Sc2HfNiCu2Al3 (Amm2, No. 38) by DFT (PBEsol) → E_form -0.53 eV atom⁻¹